Task: estimate the r2SCAN, for the best-conducting or the mean polarisation result for half-Heusler MgAuSn in F-43m, #216.
Answer: lowest plasmon energy (best-conducting or mean polarization) 2.13 eV

Task: estimate the r2SCAN, for the best-conducting or the mean polarisation result for Hf4SiN2 in Cmcm (remark: above a zero of ε1 at 0.81 eV that is too damped to count).
Answer: lowest plasmon energy (best-conducting or mean polarization) 18.74 eV

Task: estimate the r2SCAN, for the best-conducting or the mean polarisation result for HoGeSi in Cmcm, #63 (remark: above a zero of ε1 at 3.13 eV that is too damped to count).
Answer: lowest plasmon energy (best-conducting or mean polarization) 15.80 eV

Q: What does r2SCAN+rVV10, for the best-conducting or the mean polarisation give for Hf4CN in Cmmm, #65 (remark: above a zero of ε1 at 2.09 eV that is too damped to count)?
A: The lowest plasmon energy (best-conducting or mean polarization) is 16.66 eV.

Task: estimate the r2SCAN, for the best-conducting or the mean polarisation result for La3SiN in Pnma, #62 (remark: above a zero of ε1 at 1.07 eV that is too damped to count).
Answer: lowest plasmon energy (best-conducting or mean polarization) 12.03 eV

Task: estimate the r2SCAN, for the best-conducting or the mean polarisation result for Pd2Al in Pnma, #62 (remark: above a zero of ε1 at 4.18 eV that is too damped to count).
Answer: lowest plasmon energy (best-conducting or mean polarization) 15.68 eV

Task: estimate the r2SCAN, for the best-conducting or the mean polarisation result for Ca3Cu6Zn2 in Im-3m, #229.
Answer: lowest plasmon energy (best-conducting or mean polarization) 11.61 eV

Q: What does r2SCAN, for the best-conducting or the mean polarisation give for GaMoO2 in P2/c, #13 (remark: above a zero of ε1 at 0.49 eV that is too damped to count)?
A: The lowest plasmon energy (best-conducting or mean polarization) is 12.79 eV.

Task: estimate the r2SCAN, for the best-conducting or the mean polarisation result for Zr8C5 in R-3m, #166 (remark: above a zero of ε1 at 1.50 eV that is too damped to count).
Answer: lowest plasmon energy (best-conducting or mean polarization) 16.64 eV

Task: estimate the r2SCAN, for the best-conducting or the mean polarisation result for TmAu2 in I4/mmm, #139 (remark: above a zero of ε1 at 1.13 eV that is too damped to count).
Answer: lowest plasmon energy (best-conducting or mean polarization) 11.28 eV

Task: estimate the r2SCAN, for the best-conducting or the mean polarisation result for CaPtGe in Pnma, #62 (remark: above a zero of ε1 at 2.65 eV that is too damped to count).
Answer: lowest plasmon energy (best-conducting or mean polarization) 13.74 eV

Task: estimate the r2SCAN, for the best-conducting or the mean polarisation result for Ir5Ge7 in I4mm, #107 (remark: above a zero of ε1 at 0.53 eV that is too damped to count).
Answer: lowest plasmon energy (best-conducting or mean polarization) 20.77 eV

Q: What does r2SCAN+rVV10, for the best-conducting or the mean polarisation give for HoNi2Ge2 in I4/mmm (remark: above a zero of ε1 at 2.02 eV that is too damped to count)?
A: The lowest plasmon energy (best-conducting or mean polarization) is 16.48 eV.

Q: What does r2SCAN, for the best-conducting or the mean polarisation give for Ba9In4 in I4/m, #87 (remark: above a zero of ε1 at 0.60 eV that is too damped to count)?
A: The lowest plasmon energy (best-conducting or mean polarization) is 8.15 eV.

Task: estimate the r2SCAN, for the best-conducting or the mean polarisation result for D024 TiPd3 (remark: above a zero of ε1 at 0.32 eV that is too damped to count).
Answer: lowest plasmon energy (best-conducting or mean polarization) 9.32 eV

Q: What does r2SCAN, for the best-conducting or the mean polarisation give for TiIr3Al2 in P4/mmm (remark: above a zero of ε1 at 1.20 eV that is too damped to count)?
A: The lowest plasmon energy (best-conducting or mean polarization) is 7.57 eV.

Q: What does r2SCAN+rVV10, for the best-conducting or the mean polarisation give for La2CuSb4 in P-4m2 (remark: above a zero of ε1 at 2.03 eV that is too damped to count)?
A: The lowest plasmon energy (best-conducting or mean polarization) is 14.69 eV.

Task: estimate the r2SCAN+rVV10, for the best-conducting or the mean polarisation result for C36 MgNi2 in P63/mmc, #194 (remark: above a zero of ε1 at 3.73 eV that is too damped to count).
Answer: lowest plasmon energy (best-conducting or mean polarization) 11.42 eV

Task: estimate the r2SCAN, for the best-conducting or the mean polarisation result for MAX-phase Mo2GaC (remark: above a zero of ε1 at 1.04 eV that is too damped to count).
Answer: lowest plasmon energy (best-conducting or mean polarization) 22.98 eV

Task: estimate the r2SCAN, for the best-conducting or the mean polarisation result for Y3Th in P63/mmc.
Answer: lowest plasmon energy (best-conducting or mean polarization) 11.96 eV

Q: What does r2SCAN+rVV10, for the best-conducting or the mean polarisation give for SmSnBi in Cmcm (remark: above a zero of ε1 at 3.21 eV that is too damped to count)?
A: The lowest plasmon energy (best-conducting or mean polarization) is 13.96 eV.

Task: estimate the r2SCAN+rVV10, for the best-conducting or the mean polarisation result for Pb3Sb8 in R-3m, #166 (remark: above a zero of ε1 at 0.10 eV that is too damped to count).
Answer: lowest plasmon energy (best-conducting or mean polarization) 14.52 eV

Q: What does r2SCAN, for the best-conducting or the mean polarisation give for La2Co2Cl in P-6m2 (remark: above a zero of ε1 at 0.45 eV that is too damped to count)?
A: The lowest plasmon energy (best-conducting or mean polarization) is 9.30 eV.

Task: estimate the r2SCAN, for the best-conducting or the mean polarisation result for MnFeP2 in Pmc21 (remark: above a zero of ε1 at 0.77 eV that is too damped to count).
Answer: lowest plasmon energy (best-conducting or mean polarization) 22.42 eV

Task: estimate the r2SCAN, for the best-conducting or the mean polarisation result for Tm3Sb in P42/n, #86 (remark: above a zero of ε1 at 2.37 eV that is too damped to count).
Answer: lowest plasmon energy (best-conducting or mean polarization) 14.57 eV

Task: estimate the r2SCAN, for the best-conducting or the mean polarisation result for ordered Ta0.25Nb0.75Te2 in P2/m, #10 (remark: above a zero of ε1 at 2.02 eV that is too damped to count).
Answer: lowest plasmon energy (best-conducting or mean polarization) 19.48 eV

Q: What does r2SCAN, for the best-conducting or the mean polarisation give for Sc3TeSe3 in I4132, #214?
A: The lowest plasmon energy (best-conducting or mean polarization) is 0.93 eV.

Q: What does r2SCAN, for the best-conducting or the mean polarisation give for TcZnSn4 in I4/mcm, #140 (remark: above a zero of ε1 at 0.98 eV that is too damped to count)?
A: The lowest plasmon energy (best-conducting or mean polarization) is 15.36 eV.

Q: What does r2SCAN, for the best-conducting or the mean polarisation give for gamma''-NbNi3 (remark: above a zero of ε1 at 0.62 eV that is too damped to count)?
A: The lowest plasmon energy (best-conducting or mean polarization) is 9.68 eV.

Task: estimate the r2SCAN+rVV10, for the best-conducting or the mean polarisation result for Ba4SI3 in R-3m.
Answer: lowest plasmon energy (best-conducting or mean polarization) 2.34 eV

Q: What does r2SCAN+rVV10, for the best-conducting or the mean polarisation give for GaTa4Te4Se4 in F-43m, #216?
A: The lowest plasmon energy (best-conducting or mean polarization) is 0.38 eV.

Task: estimate the r2SCAN, for the best-conducting or the mean polarisation result for Tb2GeSi in Amm2 (remark: above a zero of ε1 at 1.45 eV that is too damped to count).
Answer: lowest plasmon energy (best-conducting or mean polarization) 15.11 eV